{"formula": "rock salt AlN with Mg on 12.5% of the cation sites and Hf on 12.5% of the cation sites", "case": "stress-free, one quasi-random Al36Mg6Hf6N48 cell", "xc": "DFT-LDA", "remark": "the same calculation in r2SCAN+rVV10 missed its lab check", "relative energy with respect to the wurtzite phase [meV per formula unit]": 51.2}
{"formula": "layered hexagonal (held flat) AlN with B on 4.17% of the cation sites and Lu on 4.17% of the cation sites", "case": "stress-free, one quasi-random Al44B2Lu2N48 cell", "xc": "r²SCAN+rVV10", "remark": "not checked against measurements", "relative energy with respect to the wurtzite phase [meV per formula unit]": 252.6}
{"formula": "beryllium and germanium co-doped AlN, hexagonal BN-like polymorph with planarity enforced, 8.33% and 8.33% of cation sites respectively", "case": "zero external stress, random alloy modelled by one Al40Be4Ge4N48 SQS", "xc": "r²SCAN+rVV10", "remark": "not checked against measurements", "relative energy with respect to the wurtzite phase [meV per formula unit]": 257.4}
{"formula": "zinc blende ZnO with Li on 4.17% of the cation sites and Sc on 4.17% of the cation sites", "case": "stress-free, one quasi-random Zn44Li2Sc2O48 cell", "xc": "DFT (PBEsol)", "remark": "not checked against measurements", "relative energy with respect to the wurtzite phase [meV per formula unit]": 23.5}
{"formula": "zb-Zn0.67Mg0.33O:Sr with Sr on 16.7% of cation sites", "case": "zero external stress, random alloy modelled by one Zn24Mg16Sr8O48 SQS", "xc": "DFT-LDA", "remark": "not checked against measurements", "relative energy with respect to the wurtzite phase [meV per formula unit]": 31.8}
{"formula": "zinc and germanium co-doped GaN, hexagonal BN-like polymorph with planarity enforced, 12.5% and 12.5% of cation sites respectively", "case": "zero external stress, random alloy modelled by one Ga36Zn6Ge6N48 SQS", "xc": "HSE06 on r²SCAN+rVV10 geometries", "remark": "not checked against measurements", "relative energy with respect to the wurtzite phase [meV per formula unit]": 453.7}
{"formula": "beryllium and tin co-doped AlN, rocksalt phase, at 12.5% and 12.5% of the cation sites, respectively", "case": "zero external stress, random alloy modelled by one Al36Be6Sn6N48 SQS", "xc": "DFT-LDA", "remark": "the same calculation in r2SCAN+rVV10 missed its lab check", "relative energy with respect to the wurtzite phase [meV per formula unit]": 302.7}
{"formula": "layered hexagonal (held flat) Al0.67Sc0.33N with As on 4.17% of the anion sites", "case": "stress-free, one quasi-random Al32Sc16N46As2 cell", "xc": "r²SCAN+rVV10", "remark": "not checked against measurements", "relative energy with respect to the wurtzite phase [meV per formula unit]": 148.3}
{"formula": "beryllium and silicon co-doped AlN, hexagonal BN-like polymorph with planarity enforced, 8.33% and 8.33% of cation sites respectively", "case": "zero external stress, random alloy modelled by one Al40Be4Si4N48 SQS", "xc": "HSE06 on r²SCAN+rVV10 geometries", "remark": "not checked against measurements", "relative energy with respect to the wurtzite phase [meV per formula unit]": 238.2}
{"formula": "zinc blende GaN with Cr on 16.7% of the cation sites", "case": "stress-free, one quasi-random Ga40Cr8N48 cell", "xc": "HSE06 on r²SCAN+rVV10 geometries", "remark": "not checked against measurements; a structure has almost no gap, so the k-mesh may be too coarse", "relative energy with respect to the wurtzite phase [meV per formula unit]": 9.4}
{"formula": "rock salt ZnO with Li on 4.17% of the cation sites and Y on 4.17% of the cation sites", "case": "stress-free, one quasi-random Zn44Li2Y2O48 cell", "xc": "r2SCAN meta-GGA", "remark": "the same calculation in r2SCAN+rVV10 missed its lab check", "relative energy with respect to the wurtzite phase [meV per formula unit]": 163.3}
{"formula": "Ca-Sn codoped zincblende GaN with 16.7% and 16.7% of the cations replaced, respectively", "case": "zero external stress, random alloy modelled by one Ga32Ca8Sn8N48 SQS", "xc": "r²SCAN+rVV10", "remark": "not checked against measurements", "relative energy with respect to the wurtzite phase [meV per formula unit]": 24.5}
{"formula": "Mg-Hf codoped zincblende AlN with 25% and 25% of the cations replaced, respectively", "case": "zero external stress, random alloy modelled by one Al24Mg12Hf12N48 SQS", "xc": "HSE06 on r²SCAN+rVV10 geometries", "remark": "not checked against measurements", "relative energy with respect to the wurtzite phase [meV per formula unit]": 39.1}
{"formula": "(Hf, C)-codoped zb-Al0.67Sc0.33N (Hf on 2.08% of cation sites, C on 2.08% of anion sites)", "case": "zero external stress, random alloy modelled by one Al31Sc16HfCN47 SQS", "xc": "r2SCAN meta-GGA", "remark": "not checked against measurements", "relative energy with respect to the wurtzite phase [meV per formula unit]": 109.6}
{"formula": "rock-salt phase of Al0.67Sc0.33N containing 8.33 at.% Ti (cation basis) and 8.33 at.% C (anion basis)", "case": "zero external stress, random alloy modelled by one Al28Sc16Ti4C4N44 SQS", "xc": "r²SCAN+rVV10", "remark": "this method missed its lab check; sensitive to the k-mesh or electronic state", "relative energy with respect to the wurtzite phase [meV per formula unit]": 64.4}
{"formula": "beryllium and zirconium co-doped AlN, rocksalt phase, at 16.7% and 16.7% of the cation sites, respectively", "case": "zero external stress, random alloy modelled by one Al32Be8Zr8N48 SQS", "xc": "r2SCAN meta-GGA", "remark": "the same calculation in r2SCAN+rVV10 missed its lab check", "relative energy with respect to the wurtzite phase [meV per formula unit]": 276.4}